Computed values

Task: estimate the hybrid DFT (HSE06) result for Nb on Hf's site next to interstitial F in monoclinic HfO2 in P21/c (charge +1, spin 1/2, about C1 symmetry, nucleus: O with 3 Hf at 2.06 to 2.15 Å and 1 O at 2.23 Å, 2.23 Å from the atom with the most spin).
Answer: principal ¹⁷O hyperfine value (smallest in size) -18.3 MHz, principal ¹⁷O hyperfine value (middle in size) -19.2 MHz, principal ¹⁷O hyperfine value (largest in size) -114 MHz and core-polarization part of the isotropic ¹⁷O hyperfine coupling 26.8 MHz

Task: estimate the DFT (r2SCAN) result for tetragonal tantalum trialuminide (TaAl3) in I4/mmm (D0_22 structure, biaxial tension in (100) with ε₁₁ = ε₂₂, σ₃₃ = 0 along the plane normal) (remark: past the first instability in r2SCAN).
Answer: strain energy (at 9% biaxial strain) 177.8 meV/atom, strain energy (at 10% biaxial strain) 210.8 meV/atom, strain energy (at 11% biaxial strain) 243.4 meV/atom and strain energy (at 12% biaxial strain) 273.3 meV/atom

Q: What does PBEsol on HSE06 geometries give for Ge on Al's site next to a vacancy of Al in wurtzite AlN in P63mc (charge +1, spin 3/2, about Cs symmetry, nucleus: N with 3 Al at 1.88 to 1.89 Å, with the most spin, mean of 2 alike)?
A: The isotropic ¹⁴N hyperfine coupling a is 6.99 MHz, the axial ¹⁴N hyperfine coupling b (A∥ = a + 2b) is 10.4 MHz, the quadrupole coupling eQVzz/h of ¹⁴N is 4.57 MHz and the net spin on the atom (in its Voronoi cell) is 0.707 electrons.

Q: What does DFT (r2SCAN) give for an O atom (bonded to 2 Ga and 1 Zn; 2.73 Å from the defect) at interstitial H (charge -1; as a hydroxyl; nearest metals Zn at 2.5 Å, Zn at 2.5 Å, In at 2.7 Å, Ga at 2.7 Å and Zn at 3.2 Å) in amorphous In-Ga-Zn oxide (In:Ga:Zn = 2:1:3) (remark: such values missed their lab check; a learned potential made the glass; it may ionize in a larger cell; metals trap two of the electrons, and in HSE06 such forms are almost never as stable as charge +1)?
A: The quadrupole coupling C_Q of ¹⁷O is 5.59 MHz and the field-gradient asymmetry η is 0.22.

Task: estimate the rev-vdW-DF2 result for the band of the symmetric N-C stretch of CH3 bonded to N (mixed with the bend of OH bonded to two Al; rock of CH3 bonded to N; one mode per cell) at the reacting site after the step O-H* + SiMe2(NMe2)2 → O-SiMe2(NMe2)* + HNMe2 on hydroxylated α-Al2O3(0001) with a bridging OH density of 15.3 nm⁻² (1.4 nm² supercell) (remark: the product may have lower forms).
Answer: mean length of the stretching bonds 1.461 Å

Task: estimate the DD-PBE0 on HSE06 geometries result for C on the N site neighboring Si on the B site in cubic boron nitride (BN) in F-43m (charge +1, spin 1/2, about C3v symmetry, nucleus: N with 4 B at 1.56 Å, 4.95 Å from the atom with the most spin, mean of 3 alike) (remark: probably depends on the cell's size).
Answer: isotropic ¹⁴N hyperfine coupling a 0.93 MHz, axial ¹⁴N hyperfine coupling b (A∥ = a + 2b) 0.96 MHz, quadrupole coupling eQVzz/h of ¹⁴N 0.10 MHz and net spin on the atom (in its Voronoi cell) 0.014 electrons

Task: estimate the DFT-PBEsol result for diffusion of the pair of substitutional Cl and a vacancy on Ni sites along the coincidence interface of NiAl(110) with Si-terminated 3C-SiC(111) (matched at 10:14 surface cells, rotated by 10.9°, SiC strained by 1.4% and -0.6%) (remark: the same calculation in r2SCAN missed its lab check; an idealized interface).
Answer: segregation energy from the same defect in bulk NiAl (negative if bound) -2.37 eV

Q: What does binary-encounter-Bethe (BEB) theory on G0W0 levels//ωB97X-D3(BJ) give for gaseous BH2I (name: iodoborane) (remark: this method missed its lab check)?
A: The peak total electron-impact ionization cross section is 8.24 Å².

Q: What does DFT (r2SCAN) give for In on Ga's site next to Si on Ga's site in wurtzite GaN in P63mc (charge +1)?
A: The Bader charge of Ga (mean over 4 atoms 4.2 Å from the defect's centre) is 1.62 e and the Bader charge of Ga (one atom 4.8 Å from the defect's centre) is 1.62 e.

Task: estimate the rev-vdW-DF2 result for Ti(CH3)Cl3 on Si-terminated C54 TiSi2(111) with preadsorbed CH3 (8.8 nm⁻²) (1.36 nm² surface supercell) (remark: this method missed its lab check on clean surfaces; the surface itself rearranges; an adsorbed state may be short-lived; it may split as it lands; may include a further rebuilding of the surface; it binds differently on the clean surface).
Answer: change in adsorption energy from the clean surface (positive if weaker) 0.68 eV

Task: estimate the r²SCAN+rVV10 result for the reaction H2(g) + Cl* → H* + HCl(g) (exchange with a surface group; the molecule's H atom bonds to the surface group's Cl atom, and the rest of the molecule stays on the surface) at a surface Ga atom on GaP(110), otherwise clean (hydrogen attached to an adjacent phosphorus atom, in-plane cell area 1.25 nm²) (remark: the saddle covers only part of the step; charges from the smooth valence density).
Answer: Bader charge of the reacting Ga atom at the transition state 0.94 e and Bader charge of the reacting Cl atom at the transition state -0.62 e

Task: estimate the rev-vdW-DF2 result for the CH2CCH* → CH2CC* + H* step on the (101) face of Al/Cu-terminated θ-CuAl2 (remark: not checked against measurements).
Answer: reaction energy (each species adsorbed separately) 0.45 eV